In$_3$GaN$_4$ (space group Pm) was studied in PBEsol (remark: doubtful: it relaxed to a cell whose proportions differ from the given one's by over 8%), where its energy relative to the Cm order with 42% unlike pairs equals -6.613 meV/atom.

Within GFN1-xTB (tight binding), In$_4$AsP$_3$ (space group Pm) is found to have an energy relative to the Cm order with 42% unlike pairs of -0.296 meV/atom.

Within r²SCAN, SnSi$_3$Ge$_4$ (space group Cm) (Cm order with 46% unlike pairs) is found to have an energy relative to the Cm order with 42% unlike pairs of -7.411 meV/atom.

Within r²SCAN, GaAl$_3$As$_4$ (space group Cc) (remark: doubtful: it includes the strain energy of another functional's geometry) is found to have an energy relative to the Cm order with 42% unlike pairs of -0.004 meV/atom.

Zn$_4$SSe$_3$ (space group Pm) was studied in PBE+D3(BJ) (remark: doubtful: it includes the strain energy of another functional's geometry), where its energy relative to the Cm order with 42% unlike pairs equals 2.057 meV/atom.

Within GFN1-xTB (tight binding), Al$_4$PAs$_3$ (space group Cm) (Cm order with 46% unlike pairs) is found to have an energy relative to the Cm order with 42% unlike pairs of -0.392 meV/atom.

Within PET-OMAD-S (machine-learned potential), In3AlAs4 (space group Cc) is found to have an energy relative to the Cm order with 42% unlike pairs of -0.058 meV/atom.

Nb$_3$AsP$_2$ (space group Cm) (Cm order with 25% unlike pairs) was studied in LDA (remark: doubtful: it includes the strain energy of another functional's geometry), where its energy relative to the Cm order with 42% unlike pairs equals -4.248 meV/atom.